Computed values

Calculations on the reaction CHC(O)O* → CC(O)O* + H* on Mo(110) with harmonic transition-state theory on r2SCAN+rVV10//rev-vdW-DF2 (remark: the same calculation in rev-vdW-DF2 missed its lab check on barriers) yield a log10 of the forward rate constant in s⁻¹ at 200 °C of 6.2, a log10 of the forward rate constant in s⁻¹ at 300 °C of 7.3, a log10 of the forward rate constant in s⁻¹ at 400 °C of 8.1 and a log10 of the reverse rate coefficient in s⁻¹ per surface site at 300 °C, for unit coverages of the reacting species of 3.8.
Calculations on the reaction Zn(C2H5)F* → ZnF* + C2H5* on Ru(0001) with harmonic transition-state theory on optB88-vdW//rev-vdW-DF2 (remark: the same calculation in rev-vdW-DF2 missed its lab check on barriers; the saddle is mainly another motion than the bond's breaking) yield a log10 of the forward rate constant in s⁻¹ at 200 °C of 10.1, a log10 of the forward rate constant in s⁻¹ at 300 °C of 10.4, a log10 of the forward rate constant in s⁻¹ at 400 °C of 10.7, a log10 of the reverse rate coefficient in s⁻¹ per surface site at 300 °C, for unit coverages of the reacting species of 6.4 and a log10 of the reaction probability per incident gas molecule at 300 °C of 0.0.